Calculated properties

SrLaSi2 (Pmc21) by MACE-MPA-0 (machine-learned potential) => ΔH_f -0.59 eV/atom